Computed values

- slab model of the orthorhombic Pca21 Hf₀.₅Zr₀.₅O₂ (111) surface (free-standing, 5 cation layers), polar axis: c, cation order: alternating Hf/Zr planes, cell: 1×2 (91 Å²), adsorbates per cell: 1 OH⁻ (positive face) and 1 H⁺ (negative face): PBEsol on r2SCAN+rVV10 geometries (remark: not checked against measurements) energy of the crystal that it was cut from relative to the bulk monoclinic (P21/c) phase 55.2 meV per cation
- slab model of the orthorhombic Pca21 ZrO₂ (011) surface (free-standing, 8 cation layers), polar axis along c, 2 H₂O adsorbed on each surface per 38 Å² cell: one-shot HSE06 on r2SCAN+rVV10 orbitals and geometries (remark: not checked against measurements) energy of the crystal that it was cut from relative to the bulk monoclinic (P21/c) phase 62.4 meV per cation
- a free-standing (100) film of 4 cation layers cut from polar orthorhombic (Pca21) HfO2, polar axis c, in-plane lattice relaxed, with areas as cut, bare: HSE06 on r2SCAN+rVV10 geometries (remark: not checked against measurements) energy of the crystal that it was cut from relative to the bulk monoclinic (P21/c) phase 72.4 meV per cation